DFT results

compound	space group	theory	remark	result
Tl₂Ni₂O₇	Fd-3m, cubic	r2SCAN+U	-	energy above competing phases 66 meV/atom
Si₇As₅	P2/m, monoclinic	DFT-r2SCAN	-	energy above competing phases 19 meV/atom
LiAgSe	R-3m	r2SCAN+D4	-	energy above competing phases 45 meV/atom; states at Fermi level 0.00 per eV per atom
Hg2MoO4	P2/c	r2SCAN+rVV10	-	energy above competing phases 10 meV/atom
Ni₂VO₄F	P2₁/c, monoclinic	r2SCAN+U	-	energy above competing phases 35 meV/atom
PbLaBi₃Nb₂O₁₁Te	P2₁, monoclinic	DFT-r2SCAN	-	energy above competing phases 35 meV/atom
Re3CoOs	Pmma	DFT-r2SCAN	with spin-orbit coupling	energy above competing phases 57 meV/atom
AgAuSe	Fddd, orthorhombic	r2SCAN+D4	with spin-orbit coupling	energy above competing phases 63 meV/atom
TaNbC2	P63/mmc	DFT-r2SCAN	-	energy above competing phases -12 meV/atom; states at Fermi level 0.17 per eV per atom
MnV₅O₁₂	P1, triclinic	r2SCAN+U	-	energy above competing phases 33 meV/atom
Hf3OS5	P21/m	r2SCAN+rVV10	-	energy above competing phases 41 meV/atom
GeWO₄	C2/m, monoclinic	DFT-r2SCAN	-	energy above competing phases 66 meV/atom